[r²SCAN+rVV10] Ti2SbTe2 (#166): bulk elastic modulus = 41 GPa
[r²SCAN+U] AcCrOsO6 (#149): occupation n_3d per Cr atom = 4.0, centroid of the occupied Cr 3d PDOS (E_F = 0) = -2.81 eV, occupation n_6d per Ac atom = 0.9, centroid of the occupied Ac 6d PDOS (E_F = 0) = -4.54 eV, occupation n_5f per Ac atom = 0.4, centroid of the occupied Ac 5f PDOS (E_F = 0) = -3.92 eV
[r²SCAN+rVV10] U2SnS6 (C2/m): ΔE_f = -1.22 eV per atom
[r²SCAN+rVV10] Y8AsP3Te4 (R-3m): EFG V_zz (As) = 0.61 ×10²¹ V/m², arsenic electric field gradient (EFG) asymmetry parameter = 0.00, absolute value of the nuclear quadrupole coupling constant of arsenic = 4.57 MHz, highest As NQR frequency = 2.28 MHz, EFG V_zz (P) = 0.29 ×10²¹ V/m², phosphorus electric field gradient (EFG) asymmetry parameter = 0.50
[DFT-HSE06] Ca2SnO2S2 (#12): calculated band gap E_g = 3.41 eV
[DFT-r2SCAN] ordered La2Sn0.5Ge0.5 (#11): total DOS at the Fermi energy calculated with SOC = 0.78 per eV per atom
[DFT-r2SCAN] CuSn(BO3)2 (#2): E(VB) − E(VB−1) in the spin channel of the valence-band maximum = 0.46 eV
[r²SCAN+rVV10] Y2SnTe (I41/amd): bulk elastic modulus = 60 GPa